When an O atom (neighbours Ga at 1.84 Å (which has 4 O), Zn at 2.02 Å (4 O), In at 2.03 Å (4 O); 3.01 Å from the defect) at an O vacancy (charge 0; the missing O was bonded to 1 In and 2 Zn; nearest metals Zn at 1.7 Å, Zn at 1.7 Å, In at 2.5 Å, Ga at 3.6 Å and Zn at 3.6 Å) in a-InGaZnO₄ (cooling rate 270 K/ps) (1 eV broadening, energy scale calibrated to ZnO's measured peak) is calculated with r²SCAN with half a core hole (remark: not checked against measurements; a learned potential made the glass), the O K-edge XANES peak height (absolute cross section, peak 1 of 5) is 0.47 Mb, the O K-edge absorption cross section at the 2nd of 5 peaks is 1.33 Mb, the σ_peak (O K-edge XAS, peak 3 of 5) is 0.73 Mb, the O K-edge XAS peak cross-section (peak 4 of 5) is 0.67 Mb and the O K-edge XAS peak cross-section (peak 5 of 5) is 0.57 Mb.